Computed values

Y2Pd4ZnSi3 (P-4m2), neutral Y self-interstitial, 30-atom simulation cell by r²SCAN => max. displacement of host atoms 2.380 angstrom
SnS2, O-on-S substitution in a sheet, 1 out of 24 by HSEsol => conduction band minimum below the vacuum level 5.04 eV
Pd2P (Fm-3m), (110) surface, 10.0 Å film by r²SCAN => electron work function 4.72 eV
Pt5HgAl2 (Cmmm) by r²SCAN => volume per atom 15.5 Å³ per atom
Rh2PtIn (100) surface (I4/mmm), 6.0 Å thick film by MS-B86bl => electron work function 4.77 eV
LiAlTe2 (I-42d), (110) surface, 6.7 Å film by r²SCAN => valence band maximum below the vacuum level 5.83 eV
Hf3PtS8 (P-3m1) by r²SCAN+rVV10 => a-axis lattice constant 3.601 angstrom, lattice constant c 22.85 angstrom
HfCoNiGa (F-43m) by GGA-PBEsol => volume per atom 13.3 Å³ per atom
Ba2Ag2Cu2Se3S (Cm) by LDA (remark: doubtful: the cell and its end members may not have kept one structure) => enthalpy of mixing ΔH_mix from the Cmme end members BaAgCuSe2 and BaAgCuS2 -2.849 meV/atom
MgNi4Ga3 (R-3m) by GGA-PBEsol => DOS near E_F (about ±0.4 eV) 0.480 states/eV per atom
Cu2Au2InSb (Imm2) by LDA => calculated energy gap 0.00 eV
WOBr2I2 (C2/m), S-on-Br substitution, 1 out of 10 by rVV10 => DOS near E_F (about ±0.4 eV) 0.359 states/eV per atom